{"formula": "TlGaP2S7", "sg": "C2", "xc": "r2SCAN", "distance to the next valence band [eV]": 0.17}
{"formula": "Mn3Ga2Br8", "sg": "C2/m, #12", "xc": "r2SCAN+U+rVV10", "electron mass (at 18° from [101]) [m_e]": 0.87, "electron mass (along b) [m_e]": 1.6, "electron mass (at 25° from [10−1]) [m_e]": 3.6}
{"formula": "TlCeCr2O8", "sg": "C2/m", "xc": "r2SCAN+U", "magnetisation [T]": 0.053}
{"formula": "Nb2Fe3Ge", "sg": "R-3m, #166", "xc": "r2SCAN", "electrons per atom (filled shells, Nb 4d)": 4.4, "band centre from the Fermi level (filled shells, Nb 4d) [eV]": -2.19, "electrons per atom (filled shells, Fe 3d)": 6.7, "band centre from the Fermi level (filled shells, Fe 3d) [eV]": -2.70, "electrons per atom (filled shells, Ge 4s)": 1.3, "band centre from the Fermi level (filled shells, Ge 4s) [eV]": -9.93}